α-Al₂O₃ [R3̄c], Fe interstitial, charge +1, spin 3/2, about Ci symmetry, nucleus: Al with 6 O at 1.84 to 1.98 Å, 3.69 Å from the atom with the most spin, mean of 2 alike by r2SCAN on HSE06 geometries => ²⁷Al quadrupolar coupling constant -2.57 MHz, net unpaired spin inside the atomic Voronoi polyhedron 0.002 electrons
AlN, complex of a H interstitial and a N interstitial, charge -1, spin 1/2, about Cs symmetry, nucleus: Al with 4 N at 1.78 to 1.89 Å, 3.33 Å from the atom with the most spin by r2SCAN on HSE06 geometries (remark: this charge is never the stable one) => ²⁷Al quadrupolar coupling constant 7.57 MHz, net unpaired spin inside the atomic Voronoi polyhedron 0.004 electrons